First-principles data

wurtzite GaN, arsenic replacing nitrogen neighboring fluorine replacing nitrogen, charge +1, spin 1/2, about C1 symmetry, nucleus: Ga with 3 N at 1.93 to 1.94 Å and 1 As at 2.31 Å, 3.69 Å from the atom with the most spin; PBEsol on HSE06 geometries (remark: this charge is never the stable one; the isotropic part lacks core polarization); gallium-69 contact hyperfine constant: 50.0 MHz; Ga-69 dipolar hyperfine constant A_dip (A∥ = A_iso + 2A_dip): 3.32 MHz